First-principles data

## Al₂O₃ film on the Si(001) substrate, O atom (bonded to 3 Al at 1.70 to 1.95 Å; 3.8 Å from the defect's centre; 2.8 Å into the amorphous Al2O3 from the interface) at interstitial H (charge -1; 0.9 Å into the Si from the interface) in a stack
PBEsol ΔSCF on HSE06 geometries results
remark: atoms' shifts narrowly missed their lab check; one small model of the interface
O 1s BE shift (reference: mean peak position inside the amorphous Al₂O₃, defect absent): -0.40 eV
initial-state component of the O 1s binding-energy shift, referenced to the average peak position inside the pristine a-Al₂O₃: -0.54 eV
final-state contribution to the O 1s core-level shift relative to the mean line inside defect-free amorphous Al₂O₃: 0.14 eV